According to r2SCAN+rVV10, monoclinic Ce1 P2 Rb3 S8 (P21) has a magnetisation of 0.031 T.

According to r2SCAN+U, tetragonal trirutile CrTa2O6 has a field gradient Vzz (Cr) of -5.41 ×10²¹ V/m², a field gradient's asymmetry (Cr) of 0.35, a quadrupole coupling size (Cr) of 19.6 MHz, a highest NQR line (Cr) of 10.0 MHz, a field gradient Vzz (Ta) of -11.1 ×10²¹ V/m² and a field gradient's asymmetry (Ta) of 0.59.

At the r²SCAN level, Sr2Au3Sn (Pmm2) shows a states at the Fermi level of 0.33 per eV per atom.

At the HSE06 level, rhombohedral ordered Cs0.375Rb0.5K0.125F (R-3m) shows a calculated band gap of 7.37 eV.